Simulation summary

compound; space group; method; nearest neighbours (Sm–Se) [Å]; nearest neighbours (La–Se) [Å]; nearest neighbours (Cs–Se) [Å]
Cs₄La₃SmSe₈; No. 166; r2SCAN+rVV10; 2.96; 3.02; 3.60